First-principles data

| Compound | Case | Theory | Remark | Energy relative to Ab Bc stacking [meV per unit cell] | Interlayer gap Δz between the interfacial atomic planes [Å] |
|---|---|---|---|---|---|
| parallel bilayer of boron phosphide in Ab Ab stacking | bottom-up stacking notation, uppercase anions | r2SCAN+rVV10 | not checked against measurements | 45.16 | 4.164 |